First-principles data

| compound | symmetry | method | net spin moment [μ_B/atom] |
|---|---|---|---|
| AlGaMgO4 | P4122, no. 91 | r2SCAN | 0.00 |